DFT (r2SCAN) gives ordered InP0.5Sb0.5 (#166) a density of states within about 0.4 eV of the Fermi level of 0.411 states/eV per atom.

DFT (r2SCAN) gives SrAg2Hg (#63) (remark: doubtful: it includes the strain energy of another functional's geometry) a formation energy of -0.30 eV per atom.